DFT results

BaIrPdIn2 (Cmme), Zn substituting for In (5-fold site), 1 in 12 by r2SCAN meta-GGA -> density of states within about 0.4 eV of the Fermi energy 0.500 states/eV per atom
rutile IrO2, P on the Ir site, 1 in 8 by PET-OMat-S (machine-learned potential) -> substitution energy E_sub -1.4 eV
AlNi7 (Fm-3m, no. 225), neutral B interstitial defect, 32-atom cell by DFT (PBEsol) -> density of states within about 0.4 eV of the Fermi energy 1.249 states/eV per atom, spin polarization near EF -28.93 %, highest spin magnetic moment among all atomic sites 0.427 μ_B
Mg8YZn4 (C2/m) by r²SCAN-L -> density of states within about 0.4 eV of the Fermi energy 0.340 states/eV per atom
Ni2Cu3Al3 (P-62m) by r2SCAN meta-GGA -> a 6.493 Å, unit-cell edge length c 2.697 Å
Ca2MgO3 (0 1 0) (Immm, no. 71), 11.6 Å film by HSE03 (remark: doubtful: it includes the strain energy of another functional's geometry) -> specific surface energy 0.7 J/m2
AlLaMgNi (Cmc2_1, no. 36) by HISS+SOC -> calculated bandgap energy 0.0 eV
N3NbZr3 (Cmcm, no. 63) by r2SCAN meta-GGA -> a 8.806 Å, unit cell dimension b 9.123 Å, unit-cell edge length c 4.632 Å, volumetric mass density 7.293 g cm⁻³, average nearest-neighbour interatomic distance 2.197 Å, separation of the closest pair of atoms 2.135 Å
Au3Ga2Pd3 (P-62m, no. 189), Li on the Pd site, 1 in 9 by HSE06 hybrid DFT -> density of states within about 0.4 eV of the Fermi energy 0.304 states/eV per atom
Al3Ti2Zn3 (Pmmm, no. 47), neutral Al-site vacancy (site 2 of 3), 32-atom cell, from the pure elements by r2SCAN meta-GGA -> defect formation energy 2.3 eV
Cl6GeTlV (P312, no. 149), neutral Li interstitial defect, 27-atom cell by HSE06 hybrid DFT (remark: doubtful: the run may have ended in a false, metastable or unconverged electronic or spin state) -> calculated widest gap in the density of states around EF 2.096 eV, calculated energy separation between the highest filled and lowest empty states 0.000 eV, highest spin magnetic moment among all atomic sites 2.204 μ_B
BaBi2Zn2 (I4/mmm, no. 139), P on the Bi site, 25% P by MS-B86bl (remark: doubtful) -> density of states within about 0.4 eV of the Fermi energy 0.284 states/eV per atom
HfTi4S4Se6 (P3m1) by r²SCAN+D3(BJ) -> formation enthalpy -1.4 eV atom⁻¹
Cu3Ge (P63/mmc), (0001) surface, 12.5 Å film by HSE12s (remark: doubtful: it includes the strain energy of another functional's geometry) -> specific surface energy 0.9 J/m2
BiIn (P4/nmm, no. 129) by BEEF-vdW -> density of states within about 0.4 eV of the Fermi energy 0.354 states/eV per atom
HfIn4Pd5 (P4/mmm, no. 123), neutral Pd-site vacancy (site 2 of 3), 40-atom cell, from the pure elements by r2SCAN meta-GGA -> defect formation energy 1.6 eV
Na2PS4Tl (I-42m, no. 121), neutral antisite P on the Na sublattice, 32-atom cell, from the pure elements by mBEEF (remark: doubtful: it includes the strain energy of another functional's geometry) -> defect formation energy 5.1 eV
Ru7Si6Zr4 (Im-3m, no. 229) by r2SCAN meta-GGA -> density of states within about 0.4 eV of the Fermi energy 0.600 states/eV per atom
V8Ir (I4/mmm), (110) surface, 12.6 Å film by r2SCAN meta-GGA -> specific surface energy 3.0 J/m2
Al4Pt2TaTi (Pmm2, no. 25) by HSE06 hybrid DFT -> density of states within about 0.4 eV of the Fermi energy 0.463 states/eV per atom
Li3VF6 (C2/c), neutral F vacancy (site 1 of 9), 60-atom cell by HISS -> calculated energy separation between the highest filled and lowest empty states 0.968 eV, net magnetic moment of the simulation cell (spin only) 13 μ_B, highest spin magnetic moment among all atomic sites 2.317 μ_B
Ge2Ru3Sc3Si (P-62m, no. 189) by PBEsol+DMFT -> largest local d moment surviving at long times in the paramagnet 0.043 μ_B, largest instantaneous d-shell moment m_inst 1.446 μ_B, quasi-particle mass in units of the bare band mass 1.096
HRbS (11-20) (R3m, no. 160), 15.5 Å film by HSE12s -> VBM depth below vacuum 5.4 eV
RhCr3S6 (R-3), Zn substituting for Cr (site 2 of 2), 1 in 9 by PBEsol+DMFT -> largest local d moment surviving at long times in the paramagnet 2.914 μ_B, largest instantaneous d-shell moment m_inst 3.185 μ_B